DFT results

GGA-PBE gives the (110) surface of zinc-blende boron nitride (6.4-Å-thick slab) an ionization energy of 6.52 eV. GGA-PBE predicts that the (10-10) surface of B6N3AsP2 (P31m) (8.7-Å-thick slab) has a calculated band gap of 0.52 eV. r2SCAN0 predicts that a neutral indium monovacancy (VIn) (next to 1 As and 3 P) in In2AlP2As (P3m1) (supercell of 24 atoms) has a calculated gap between filled and empty levels of 0.000 eV. PBE+D3(BJ) predicts that the (010) surface of GeSiN2O (Cc) (11.2-Å-thick slab) has an electron affinity of 4.18 eV.